one Nb adatom at the triangular-microfaceted B step of the Ir(111) surface | r2SCAN+rVV10 | first-neighbor distance to Ir at the foot of the step: 2.51 angstrom | QTAIM charge at the foot of the step: 1.34 e | magnitude of the Hirshfeld spin moment at the step's foot: 0.00 μB